Computed values

Task: estimate the RPBE result for a Si dangling bond (backed by three O) near the interface of SiO2 on Si(110) (4.3 Å into the amorphous SiO2 from interface 2, total charge 0, reaction: Si-H + HCl → Si-Cl + H2) (remark: one path at one site in one model; the reactants have a lower arrangement; not checked against measurements).
Answer: reactant-state energy measured from the neutral passivated site and a gas-phase HCl molecule at infinite separation 1.97 eV